Computed values

Fe4Ti2SiGe (P4/nmm), 2 + 2 superlattice | GGA-PBEsol (remark: doubtful: the gap is so narrow that the bands may be inverted) | hole mass (harmonic mean over directions): 0.292 m_e
HgCN2 (R-3m) | HSE (remark: doubtful) | hole mass (harmonic mean over directions): 0.651 m_e
chalcopyrite CuAlTe2 | HSE | hole mass (harmonic mean over directions): 0.337 m_e
Sc3InSe3S3 (R3), 1 + 1 superlattice | MGGAC | hole mass (harmonic mean over directions): 0.634 m_e
MgCdHg2Se4 (Pmm2) | HSE | hole mass (harmonic mean over directions): 0.234 m_e
RbCuC2 (P4/mmm) | LDA (remark: doubtful) | hole mass (harmonic mean over directions): 1.087 m_e
LiNbO3-type LiTaO3 | WC (remark: doubtful) | hole mass (harmonic mean over directions): 1.880 m_e
HfZrSSe3 (Pm) | OFR2 | hole mass (harmonic mean over directions): 0.420 m_e | median energy of the optical transitions: 3.011 eV
Cs2BaSrSb2 (Pmma), 2 + 2 superlattice | r²SCAN | hole mass (harmonic mean over directions): 1.430 m_e
AlNbO4 (Fd-3m) | MS2 | hole mass (harmonic mean over directions): 1.716 m_e
SrCaAg2P2 (P-3m1) | r²SCAN | hole mass (harmonic mean over directions): 0.106 m_e | shear modulus (Hill average): 39.06 GPa | Young's modulus (Hill average): 97.62 GPa | elastic constant C11: 149.4 GPa | elastic constant C12: 57.47 GPa | elastic constant C13: 30.17 GPa
Li3AgH4S4 (P2) | optB88-vdW | hole mass (harmonic mean over directions): 1.025 m_e
CuAu-ordered CuInS2 (P-4m2) | r²SCAN | hole mass (harmonic mean over directions): 0.224 m_e | shear modulus (Hill average): 27.16 GPa | Young's modulus (Hill average): 72.63 GPa | elastic constant C11: 124.0 GPa | elastic constant C12: 38.38 GPa | elastic constant C13: 62.40 GPa; vs measured: CuInS2 (roquesite, I-42d): hole mass = 1.3 m_e (Hall effect)
LiBS2 (I-42d) | MS-PBEl | hole mass (harmonic mean over directions): 0.517 m_e | median energy of the optical transitions: 7.469 eV
CsRhS2 (R-3m) | HSE | hole mass (harmonic mean over directions): 0.946 m_e
Rb2Pt3Se2S2 (Cmmm), 2 + 2 superlattice | r²SCAN | hole mass (harmonic mean over directions): 1.043 m_e
BaSrGaNbO6 (R-3m), 2 + 2 superlattice | HSE (remark: doubtful) | hole mass (harmonic mean over directions): 1.226 m_e
Ba4CuAuAs2 (P4/nmm), 2 + 2 superlattice | r²SCAN | hole mass (harmonic mean over directions): 0.364 m_e
SiGeS4 (P-3m1), 1 + 1 superlattice | rVV10 | hole mass (harmonic mean over directions): 0.545 m_e | shear modulus (Hill average): 26.29 GPa | Young's modulus (Hill average): 65.57 GPa | elastic constant C11: 161.3 GPa | elastic constant C12: 43.03 GPa | elastic constant C13: 11.91 GPa
Y2CSe (R3m) | GGA-PBEsol (remark: doubtful: the gap is so narrow that the bands may be inverted) | hole mass (harmonic mean over directions): 0.536 m_e
SiGeSe2S2 (P1), 1 + 1 superlattice | rVV10 | hole mass (harmonic mean over directions): 0.516 m_e
BaCaO4 (Cmme), 2 + 2 superlattice | OFR2 | hole mass (harmonic mean over directions): 2.665 m_e
Rb2Zn2AsP (P-6m2), 1 + 1 superlattice | GGA-PBEsol | hole mass (harmonic mean over directions): 0.116 m_e | shear modulus (Hill average): 25.43 GPa | Young's modulus (Hill average): 62.01 GPa | highest zone-centre vibration of the computed cell: 285.7 cm⁻¹ | Poisson's ratio (Hill average): 0.220 | longitudinal speed of sound in a polycrystal: 4.088 km/s
BaInSnH (P3m1) | GGA-PBEsol | hole mass (harmonic mean over directions): 0.088 m_e